First-principles data

ScLiK2Cl6 (space group No. 87), (1 0 0) facet, 6.9-Å-thick slab
functional: hybrid DFT (HSE06)
theoretical VBM–CBM gap: 5.57 eV

Al7In4GeAs10Sb2 (space group No. 8), widely separated impurity pair
functional: DFT (LDA)
theoretical electronic gap between occupied and empty levels: 0.000 eV

Ga2Ba3 (space group No. 15), (1 1 0) facet, 6.1-Å-thick slab
functional: optPBE-vdW
density of states within about 0.2 eV of the Fermi energy: 1.062 states/eV per atom

niobium gallium carbide MAX phase (space group No. 194)
functional: DFT-PBEsol
density of states within about 0.2 eV of the Fermi energy: 0.428 states/eV per atom

PdV2 (space group No. 129), (1 0 0) facet, 7.4-Å-thick slab
functional: r2SCAN+D3(BJ)
remark: doubtful: it includes the strain energy of another functional's geometry
surface formation energy: 2.78 J/m²

PtLu2 (space group No. 62), (0 1 0) facet, 9.2-Å-thick slab
functional: N12
remark: doubtful: it includes the strain energy of another functional's geometry
surface formation energy: 1.29 J/m²

Sc2HfPd9 (space group P4/mmm), neutral Pd vacancy (site 1 of 4), 24-atom cell
functional: DFT-PBEsol
density of states within about 0.4 eV of the Fermi energy: 0.504 states/eV per atom

CuPt5W4 (space group No. 123), (1 0 1) facet, 10.8-Å-thick slab
functional: DFT-PBEsol
surface formation energy: 2.87 J/m²

Ca3SiO (space group No. 74)
functional: N12
theoretical electronic gap between occupied and empty levels: 0.000 eV

Zn2Ag4YSr9 (space group No. 8), widely separated impurity pair
functional: hybrid DFT (HSE06)
remark: doubtful: it includes the strain energy of another functional's geometry
pairwise interaction energy ΔE_int (positive = repulsive): -0.055 eV

Cd5STe4 (space group No. 8), phosphorus substituting for tellurium (P_Te) (site 2 of 4), substitution level 1/12
functional: r2SCAN+D4
remark: doubtful: it includes the strain energy of another functional's geometry
energy of substitution: 1.61 eV

HgEu (space group No. 221), (1 1 0) facet, 8.1-Å-thick slab
functional: DFT-PBEsol
theoretical VBM–CBM gap: 0.00 eV

Mn2NbS6 (space group No. 12), 2D form, 2L
functional: rVV10
remark: doubtful: the cells may differ in a second way, such as a distortion that only some of them made, so their differences needn't come from the stated change
work function Φ: 5.72 eV

NiPt6Co5 (space group No. 71), neutral platinum vacancy (V_Pt) (next to 7 Co, 1 Ni and 4 Pt), simulation box of 36 atoms
functional: DFT-PBEsol
remark: doubtful
total magnetic moment per cell: 35.9 μB

SnMnTl2Te4 (space group No. 121)
functional: DFT (r2SCAN)
remark: not the ground state
total magnetic moment per atom: 0.62 Bohr magnetons per atom

AuPd2SrBa3 (space group No. 160)
functional: DFT (r2SCAN)
density ρ: 6.519 g/cm3
mean nearest-neighbor separation: 3.283 angstrom
a: 5.478 angstrom
unit cell dimension c: 26.74 angstrom
mean interatomic distance between strontium and its 5 nearest neighbouring atoms: 3.296 angstrom
mean interatomic distance between barium and its 5 nearest neighbouring atoms: 3.355 angstrom

B4P2AsSb (space group No. 8), sulfur substituting for arsenic (S_As), substitution level 1/4
functional: hybrid DFT (HSE06)
theoretical largest energy gap near the Fermi level: 0.749 eV
theoretical electronic gap between occupied and empty levels: 0.000 eV

CrZnSF5 (space group P1), Hg substituting for Zn (4-fold site), 1 in 4
functional: DFT-PBEsol
energy of substitution: 2.00 eV

Sn3Pb3Se2Te4 (space group No. 12)
functional: PET-OMAD-S (machine-learned potential)
Voigt–Reuss–Hill shear modulus: 22.31 GPa
E_VRH: 56.90 GPa
Poisson's ratio (Voigt–Reuss–Hill average): 0.275

InHf3N2 (space group No. 194), cadmium substituting for indium (Cd_In), substitution level 1/6
functional: r2SCAN+SOC
remark: doubtful: it includes the strain energy of another functional's geometry
energy of substitution: 0.67 eV

magnesium orthosilicate (space group No. 164), gold substituting for silicon (Au_Si), substitution level 1/6
functional: r2SCAN+rVV10
remark: doubtful: it includes the strain energy of another functional's geometry
energy of substitution: 11.26 eV

CsCr5S8 (space group C2/m), neutral He interstitial, 28-atom cell, from the pure elements
functional: DFT-PBEsol
remark: not the ground state
formation enthalpy: 0.67 eV

RuCo2CuAl4 (space group R-3m), neutral Cu vacancy, 32-atom cell
functional: DFT-PBEsol
density of states within about 0.4 eV of the Fermi energy: 0.544 states/eV per atom

Rb3FeO3 (space group C2/m)
functional: mBEEF
largest on-site spin moment: 3.878 μB

RhSrGe3 (space group No. 107), neutral strontium vacancy (V_Sr), pure-element reservoirs, 25-atom supercell
functional: DFT (r2SCAN)
formation enthalpy: 3.94 eV

InLaCa2SeS3 (space group No. 6)
functional: hybrid DFT (HSE06)
cell volume per atom: 26.3 Å³/atom

BaHfN2 (space group P4/nmm), Ti substituting for Hf, 1 in 8
functional: DFT (r2SCAN)
remark: doubtful
energy of substitution: 0.32 eV

Al3PdIr2Zr3, (10-10) surface slab, thickness ≈ 12 Å, indices referred to the ordered cell, Ta substituted for the outermost Zr
functional: DFT (r2SCAN)
density of states within about 0.2 eV of the Fermi energy: 0.603 states/eV per atom

niobium diarsenide (space group No. 12), chromium substituting for niobium (Cr_Nb), 16.7% Cr doping
functional: r2SCAN+SOC
largest on-site spin moment: 2.399 μB
maximum absolute local orbital moment: 0.011 μB

Al3Cu8Ru (space group No. 156), gold substituting for copper (Au_Cu) (site 1 of 8), 3.12% Au doping
functional: hybrid DFT (HSE06)
density of states within about 0.4 eV of the Fermi energy: 0.275 states/eV per atom

ZrNi4Ga (space group F-43m)
functional: hybrid DFT (HSE06)
density of states within about 0.4 eV of the Fermi energy: 0.579 states/eV per atom

Bi4CaSrLi8 (space group No. 10)
functional: DD-RSH-CAM
median photon energy hν for optical transitions: 3.327 eV